First-principles data

Within an independent-particle absorption spectrum (r2SCAN, shifted to HSE06's gap), LiBe4In4Al5Si6N20 (space group #7) (gap: HSE06, wavelength: 589, thickness: 500) is found to have a computed height of the onset of absorption above the band gap of 0.32 eV, a refractive index at 589 nm of 2.14 and a birefringence at 589 nm of 0.044.
MnF3 (space group #15) (gap: HSE06, wavelength: 589, thickness: 500) was studied in an independent-particle absorption spectrum (r2SCAN+U, shifted to HSE06's gap), where its computed height of the onset of absorption above the band gap equals 0.01 eV, its refractive index at 589 nm equals 1.88 and its birefringence at 589 nm equals 0.240.
CaLa2Te4 (space group #122) (gap: HSE06, wavelength: 589, thickness: 500) was studied in an independent-particle absorption spectrum (r2SCAN, shifted to HSE06's gap), where its computed height of the onset of absorption above the band gap equals 0.22 eV, its refractive index at 589 nm equals 3.69 and its birefringence at 589 nm equals 0.052.
C28H2O10N28S4 (space group P-1) (gap: HSE06, wavelength: 589, thickness: 500) was studied in an independent-particle absorption spectrum (r2SCAN, shifted to HSE06's gap), where its computed height of the onset of absorption above the band gap equals 1.19 eV, its refractive index at 589 nm equals 2.01 and its birefringence at 589 nm equals 0.907.
CaCrSb (space group #129) (gap: HSE06, wavelength: 589, thickness: 500) was studied in an independent-particle absorption spectrum (r2SCAN+rVV10, shifted to HSE06's gap), where its computed height of the onset of absorption above the band gap equals 0.06 eV, its refractive index at 589 nm equals 4.12 and its birefringence at 589 nm equals 0.888.
C42H22O2N6S8 (space group P-1) (gap: HSE06, wavelength: 589, thickness: 500) was studied in an independent-particle absorption spectrum (r2SCAN, shifted to HSE06's gap), where its computed height of the onset of absorption above the band gap equals 0.38 eV, its refractive index at 589 nm equals 2.38 and its birefringence at 589 nm equals 1.357.
monoclinic V2O3 (gap: own, wavelength: 589, thickness: 500) was studied in r2SCAN+U, where its computed height of the onset of absorption above the band gap equals 0.10 eV, its computed Kane energy of the transition across the least direct gap equals 0.14 eV, its refractive index at 589 nm equals 2.45 and its birefringence at 589 nm equals 0.507.